We ran a learned potential, on slabs that it relaxed and DFT didn't on tetragonal KZrBi in I4/mmm, #139 (face: (0 0 1)) and found that its ⟨γ⟩_Wulff (MLIP-relaxed slabs, not DFT-relaxed) is 0.36 J/m², its fractional contribution of the dominant facet family to the Wulff surface area, using MLFF-relaxed rather than DFT-relaxed slabs is 64 %, its flatness of the equilibrium crystal shape from slabs relaxed with a machine-learning potential rather than DFT is 3.72, its elongation of the Wulff polyhedron based on surface slabs relaxed by a machine-learned force field instead of DFT is 1, its sphericity of the equilibrium crystal shape from slabs relaxed with a machine-learning potential rather than DFT is 0.70 and its relative area of the {001} form in the equilibrium morphology (slabs optimised with a machine-learning force field, not by DFT) is 64 %.

We ran DFT (r2SCAN) on monoclinic Ca9Fe2N8 in C2/m, #12 and found that its maximum atomic magnetic moment μ_max is 1.60 μB, its Js is 0.00 T and its energy advantage of parallel spin alignment over the best alternative arrangement is -60 meV per magnetic atom.

When a neutral Sn vacancy in Y4RhSn4 in C2/m (Sn-rich) is calculated with DFT (r2SCAN), the defect formation energy is 2.29 eV.

We ran DFT (r2SCAN) on La2Ti3O9 in I4/mcm and found that its V/N is 12.6 Å³/atom.

When triclinic Cu55Au4Si7 in P-1, #2 is calculated with DFT (r2SCAN), the total magnetic moment per atom is 0.00 μ_B/atom.

We ran DFT (r2SCAN) on tetragonal Y2CoOs3Si4 in P-4m2, #115 and found that its density is 9.44 g cm⁻³, its ΔE vs. competing phases is 8 meV/atom, its atomisation energy per atom is 6.37 eV atom⁻¹ and its D(EF) is 0.45 per eV per atom.

When orthorhombic BAsO4 in C222_1, #20 is calculated with hybrid DFT (HSE06), the calculated minimum direct band gap is 6.38 eV.

When KGaTe2 in I4/mcm is calculated with DFT (r2SCAN), the density is 4.63 g cm⁻³, the ΔE vs. competing phases is -38 meV/atom and the atomisation energy per atom is 2.90 eV atom⁻¹.